sigma-Ni$_2$P$_2$O$_7$ / r²SCAN+U / enthalpy of formation -2.10 eV/atom
Ti2AlB6 (P6/mmm) / the RPA on formation and cohesion (on r²SCAN's orbitals) / atomisation energy per atom within the random phase approximation (RPA) 5.79 eV/atom